First-principles data

When Sc solute at the Ir Σ5(210)[001] STGB (fcc) (GB solute coverage = 1.21 atoms nm⁻²) is calculated with r2SCAN (remark: this method missed its lab check), the ΔE_seg of the lowest-energy segregation site vs. the most stable bulk Ir site (negative = favourable) is -0.77 eV.